DFT results

Calculations on a nanosheet of BiSnSbSe4 with HSE06@PBE (remark: doubtful) yield an electron affinity of 4.75 eV. With DFT (PBEsol), we obtain for Mg2Li (P63/mmc) (uniaxial strain ε = -1% along [0001]) (remark: doubtful) a density of states within about 0.2 eV of the Fermi level of 0.384 states/eV per atom. Calculations on Co3RuSi8 (Cmmm) with MS2 yield a theoretical band gap of 0.00 eV. Experimentally, AlFe3 (Fm-3m) has a saturation moment per atom of 1.3 μB. With DFT (PBE), we obtain for D03-ordered AlFe3 a net magnetic moment of 1.49 μB/atom. Calculations on Cd5STe4 (R3m) with r2SCAN meta-GGA yield a volume of 33.2 Å³/atom. Calculations on TiMnO2Br2 (Pmm2) (uniaxial strain ε = +2% along [100]) with rev-vdW-DF2 yield a volume of 18.8 Å³/atom. With HSE03, we obtain for BaCu2GeO4 (P-3m1) a net magnetic moment of 0.10 μB/atom. Calculations on cubic perovskite PbSnO3 (Pm-3m) (at 3 GPa) with BLYP (remark: doubtful) yield a hole mass (harmonic mean over directions) of 1.553 m_e.